We ran r2SCAN+rVV10 shifted to the HSE06 gap on Cs$_{2}$NaLi$_{2}$I$_{5}$ in C2/m and found that its absorption threshold for vertical transitions at α = 1 μm⁻¹ is 5.12 eV, its theoretical absorption threshold measured from the band-gap energy is 0.13 eV, its absorption threshold for vertical transitions at α = 10 μm⁻¹ is 5.80 eV, its α$_{direct}$ at λ = 589 nm is 0.00 per μm and its η$_{max}$ of an ideal 0.5 μm thick solar cell (direct transitions only) is 0.0 %. When CsK$_{2}$ScCl$_{6}$ in R3 is calculated with r2SCAN+rVV10 shifted to the HSE06 gap, the absorption threshold for vertical transitions at α = 1 μm⁻¹ is 5.87 eV, the theoretical absorption threshold measured from the band-gap energy is 0.03 eV, the absorption threshold for vertical transitions at α = 10 μm⁻¹ is 5.92 eV, the α$_{direct}$ at λ = 589 nm is 0.00 per μm and the η$_{max}$ of an ideal 0.5 μm thick solar cell (direct transitions only) is 0.0 %.